Compound; Case; Method; Remark; Isotropic ²⁷Al hyperfine coupling a [MHz]; Axial ²⁷Al hyperfine coupling b (A∥ = a + 2b) [MHz]
AlN; vacant aluminum site next to zirconium at the aluminum position, charge -1, spin 1/2, about C1 symmetry, nucleus: Al with 4 N at 1.87 to 1.90 Å, 1.87 Å from the atom with the most spin; HSE06 hybrid DFT; the isotropic part lacks core polarization; -29.6; 1.09
sapphire (Al₂O₃); interstitial copper atom next to gallium at the aluminum position, charge 0, spin 1/2, about C3 symmetry, nucleus: Al with 6 O at 1.85 to 2.00 Å, 2.79 Å from the atom with the most spin, mean of 3 alike; r2SCAN on HSE06 geometries; "this charge is never the stable one; the isotropic part lacks core polarization"; -1.87; 0.42